With r2SCAN+rVV10, we obtain for initially bare tetragonal SrTiO3(001), TiO2-ended, after adsorbing 5.0 HBr per nm² (1.21 nm² cell) (remark: a rebuilt layer, which a real surface needn't reach; from a provisional projection) an average ICOHP of the intact O–Ti back bonds before surface modification (lifted surface O bonded to 2 added H) of -5.69 eV and a mean ICOHP after surface treatment for the intact oxygen–titanium back bonds of a lifted surface O attached to 2 added H of -2.79 eV.